DFT results

Co3 Fe2 Ni3 (Fmmm) (-4.5% uniaxial strain along [010]) was studied in DFT-PBEsol, where its unit cell dimension a equals 7.083 angstrom, its unit cell dimension b equals 6.661 angstrom, its length of lattice vector c equals 7.125 angstrom, its crystallographic density D_x equals 9.180 g/cm3, its average nearest-neighbor distance equals 2.431 angstrom and its shortest Fe nearest-neighbour distance equals 2.431 angstrom.